V-Zn-Al-Ga compound VZnAlGa (I-4m2), superlattice, 1/1 stacking | vdW-DF | DOS within ~0.4 eV of EF: 0.600 states/eV per atom
hafnium niobium nitride (HfNb2N) (P4/nmm) | GGA-PBEsol | DOS within ~0.4 eV of EF: 0.793 states/eV per atom
ordered AlSb0.5As0.5 (P-6m2), superlattice, 1/1 stacking | r2SCAN+D3(BJ) | DOS within ~0.4 eV of EF: 0.315 states/eV per atom
Ta-Co-Mo compound TaCoMo (Imma), superlattice, 1/1 stacking | r²SCAN | DOS within ~0.4 eV of EF: 1.095 states/eV per atom | isotropic shear modulus μ (Hill approximation): 91.96 GPa | Young's modulus (Voigt–Reuss–Hill average): 246.0 GPa | ω_max(Γ) of the simulation cell: 325.6 cm⁻¹ | Hill-averaged Poisson ratio: 0.338 | longitudinal acoustic velocity (polycrystalline average): 5.431 km s⁻¹
U2SbAsSe2 (P2_1/m), superlattice, 2/2 stacking | GGA-PBEsol | DOS within ~0.4 eV of EF: 1.833 states/eV per atom | spin polarization near the Fermi level: 81.28 % | largest atomic spin magnetic moment: 2.119 Bohr magnetons
magnesium aluminum boride (MgAlB4) (P6/mmm), superlattice, 1/1 stacking | r²SCAN | DOS within ~0.4 eV of EF: 0.105 states/eV per atom
Ta-Ti-Ir compound TaTiIr10 (Pmma), superlattice, 2/2 stacking | GGA-PBEsol | DOS within ~0.4 eV of EF: 0.734 states/eV per atom
ordered Zr0.5Ti0.5Al3 (I4mm), superlattice, 1/1 stacking | r2SCAN+rVV10 | DOS within ~0.4 eV of EF: 0.294 states/eV per atom